Computed values

We ran PBEsol on monoclinic WVSn$_{2}$S$_{8}$ (C2/m) and found that its density of electronic states g(E) within roughly 0.4 eV on either side of the Fermi level is 0.473 states/eV per atom. When monoclinic W$_{3}$MoSe$_{2}$Te$_{6}$ (Pm) is calculated with SCAN, the density of electronic states g(E) within roughly 0.4 eV on either side of the Fermi level is 0.236 states/eV per atom. We ran r2SCAN on trigonal MoReSn$_{2}$S$_{8}$ (P3m1) and found that its density of electronic states g(E) within roughly 0.4 eV on either side of the Fermi level is 0.189 states/eV per atom. When antiperovskite Mn$_{3}$ZnC (Pm$\bar{3}$m) (treated as non-magnetic) is calculated with PBE, the density of electronic states g(E) within roughly 0.4 eV on either side of the Fermi level is 1.630 states/eV per atom and the ΔE vs. FM start is 233.3 meV per Mn atom. When trigonal CuZnO$_{2}$ (P3m1) is calculated with optB88-vdW+U, the density of electronic states g(E) within roughly 0.4 eV on either side of the Fermi level is 0.627 states/eV per atom. When trigonal La$_{2}$YTi$_{3}$O$_{9}$ (P$\bar{3}$m1) (under 4 GPa pressure) is calculated with vdW-DF, the density of electronic states g(E) within roughly 0.4 eV on either side of the Fermi level is 0.425 states/eV per atom. We ran MS2 on rhombohedral TaCo$_{3}$ (R$\bar{3}$m) and found that its density of electronic states g(E) within roughly 0.4 eV on either side of the Fermi level is 0.745 states/eV per atom. When orthorhombic Se (Pmma) is calculated with LDA (VWN), the density of electronic states g(E) within roughly 0.4 eV on either side of the Fermi level is 0.495 states/eV per atom. When tetragonal TiVO$_{4}$ (P$\bar{4}$2$_{1}$m) is calculated with PBE, the density of electronic states g(E) within roughly 0.4 eV on either side of the Fermi level is 0.387 states/eV per atom, the near-E$_{F}$ spin polarization is 86.12 % and the max. atomic spin moment m$_{s}$ is 0.738 μB. When NbTiO4 (Pmn21) (on the lattice of NbWO4) is calculated with PBEsol, the density of electronic states g(E) within roughly 0.4 eV on either side of the Fermi level is 0.245 states/eV per atom. When Zr2Ru2AsP (P-6) is calculated with PBEsol, the density of electronic states g(E) within roughly 0.4 eV on either side of the Fermi level is 0.511 states/eV per atom. We ran r2SCAN+rVV10 on TaTi3S8 (P-3m1) (on the lattice of TaTi3Se8) and found that its density of electronic states g(E) within roughly 0.4 eV on either side of the Fermi level is 0.251 states/eV per atom. We ran LAK on FeCoB (Cm) and found that its density of electronic states g(E) within roughly 0.4 eV on either side of the Fermi level is 0.470 states/eV per atom, its near-E$_{F}$ spin polarization is -50.31 % and its max. atomic spin moment m$_{s}$ is 2.624 μB. We ran PBEsol on trigonal Ru$_{3}$Co$_{6}$Ag$_{5}$ (P3m1) (in the unit cell of Ru$_{3}$Co$_{6}$Cu$_{5}$) (remark: doubtful) and found that its density of electronic states g(E) within roughly 0.4 eV on either side of the Fermi level is 0.894 states/eV per atom, its near-E$_{F}$ spin polarization is -9.65 % and its max. atomic spin moment m$_{s}$ is 1.534 μB. We ran PBE on monoclinic TaCr$_{5}$N$_{6}$ (Cm) (treated as non-magnetic) and found that its density of electronic states g(E) within roughly 0.4 eV on either side of the Fermi level is 0.679 states/eV per atom and its ΔE vs. ferromagnetic start is 4.48 meV per Cr atom. We ran PBEsol on Ta$_{3}$AlC$_{2}$ MAX phase ((0001) biaxial strain, ε = +1.2%) and found that its density of electronic states g(E) within roughly 0.4 eV on either side of the Fermi level is 0.230 states/eV per atom, its strain energy E$_{s}$ is 5.693 meV atom⁻¹ and its mean biaxial stress (tension positive) is 5.654 GPa. We ran r2SCAN+D3(BJ) on trigonal TiWS$_{2}$Se$_{2}$ (P3m1) and found that its density of electronic states g(E) within roughly 0.4 eV on either side of the Fermi level is 0.160 states/eV per atom. We ran r2SCAN on HfRuN (Pm) (on the lattice of HfZrN) (remark: doubtful: a control may not isolate what it is meant to, or may not be quite as described) and found that its density of electronic states g(E) within roughly 0.4 eV on either side of the Fermi level is 0.528 states/eV per atom. We ran r2SCAN on cubic La$_{4}$Rh$_{3}$ (I$\bar{4}$3d) ((110) biaxial strain, ε = +1%) and found that its density of electronic states g(E) within roughly 0.4 eV on either side of the Fermi level is 0.552 states/eV per atom, its strain energy E$_{s}$ is 1.125 meV atom⁻¹ and its mean biaxial stress (tension positive) is 0.748 GPa. We ran LDA on MoFe2Al (I4/mmm) (+2.25% biaxial strain in the (001) plane, other dimensions held) and found that its density of electronic states g(E) within roughly 0.4 eV on either side of the Fermi level is 0.791 states/eV per atom and its max. atomic spin moment m$_{s}$ is 0.948 μB. When trigonal Si$_{4}$Ge$_{2}$CSn (P3m1) (P3m1 atomic arrangement with 31% mixed pairs) is calculated with PBEsol, the density of electronic states g(E) within roughly 0.4 eV on either side of the Fermi level is 0.182 states/eV per atom. When ZrTa6C7 (R-3m) is calculated with r2SCAN, the density of electronic states g(E) within roughly 0.4 eV on either side of the Fermi level is 0.280 states/eV per atom. We ran PBE on orthorhombic Ca$_{2}$NiH$_{4}$ (Cmmm) and found that its density of electronic states g(E) within roughly 0.4 eV on either side of the Fermi level is 0.303 states/eV per atom. We ran SCAN on Sn3Si4C5Ge2 (Cm) (at 1.5 GPa) and found that its density of electronic states g(E) within roughly 0.4 eV on either side of the Fermi level is 0.161 states/eV per atom. We ran PBEsol on cubic Co$_{3}$NiSi$_{8}$ (Pm$\bar{3}$m) (under 12 GPa pressure) and found that its density of electronic states g(E) within roughly 0.4 eV on either side of the Fermi level is 0.273 states/eV per atom. When hexagonal TaNbCo$_{3}$Ga (P$\bar{6}$m2) (under uniaxial strain of -1.6% in the [0001] direction) is calculated with r2SCAN, the density of electronic states g(E) within roughly 0.4 eV on either side of the Fermi level is 1.159 states/eV per atom. We ran LDA on rhombohedral Sc$_{3}$HfCu$_{8}$ (R3m) and found that its density of electronic states g(E) within roughly 0.4 eV on either side of the Fermi level is 0.856 states/eV per atom. When IrAgCuAl9 (P4mm) (+2.25% biaxial strain in the (001) plane, other dimensions held) is calculated with PBE, the density of electronic states g(E) within roughly 0.4 eV on either side of the Fermi level is 0.355 states/eV per atom and the mean biaxial stress (tension positive) is 4.718 GPa. We ran LDA on tetragonal Mn$_{2}$Sb (P4/nmm) ((001)-plane biaxial strain: -2.4%, cell clamped out of plane) and found that its density of electronic states g(E) within roughly 0.4 eV on either side of the Fermi level is 0.941 states/eV per atom and its max. atomic spin moment m$_{s}$ is 2.813 μB. Experiment gives unstrained Mn2Sb (Cu2Sb type, P4/nmm) an ordered moment of 2.13 μB (for Mn, Mn I site). When monoclinic WTi$_{3}$S$_{3}$Se$_{5}$ (Pm) is calculated with optB86b-vdW, the density of electronic states g(E) within roughly 0.4 eV on either side of the Fermi level is 0.528 states/eV per atom. When rhombohedral Sb$_{10}$Te$_{3}$ (R$\bar{3}$m) is calculated with PBE, the density of electronic states g(E) within roughly 0.4 eV on either side of the Fermi level is 0.192 states/eV per atom. When monoclinic HfRu$_{2}$IrO$_{8}$ (P2/m) is calculated with PBE, the density of electronic states g(E) within roughly 0.4 eV on either side of the Fermi level is 0.558 states/eV per atom.